DFT results

non-crystalline InGaZnO4 formed by cooling at 270 kelvin per picosecond, O atom (bonded to 1 In, 1 Ga and 2 Zn; 3.94 Å from the defect) at interstitial H (charge +1; as a hydroxyl; nearest metals Zn at 2.3 Å, Zn at 2.4 Å, Ga at 2.5 Å, Ga at 2.8 Å and In at 3.2 Å); LAK on r2SCAN geometries (remark: such values missed their lab check; a learned potential made the glass); ¹⁷O quadrupolar coupling constant C_Q 3.46 MHz